HSE06 on r2SCAN geometries run on InGaZnO4 in the amorphous phase, O atom (bonded to 2 In and 1 Ga; 3.68 Å from the defect) at an O vacancy holding two H (charge +2; as one H on metal and a hydroxyl; the missing O was bonded to 2 In, 1 Ga and 1 Zn; nearest metals Ga at 2.0 Å, In at 2.2 Å, Zn at 2.5 Å, In at 2.5 Å and Zn at 3.2 Å) (remark: such values missed their lab check; a learned potential made the glass) finished: C_Q (e²qQ/h) of ¹⁷O = 4.81 MHz
r2SCAN+rVV10//rev-vdW-DF2 run on reaction Cu(Me-amd)* + H* → Cu* + HMe-amd* on Al-terminated θ-CuAl2(001), HMe-amd: N,N'-dimethylacetamidine, Me-amd: N,N'-dimethylacetamidinate (remark: the same calculation in rev-vdW-DF2 missed its lab check; the surface itself rearranges; only an estimate, as no saddle converged) finished: barrier height from the separately adsorbed reactants = 0.97 eV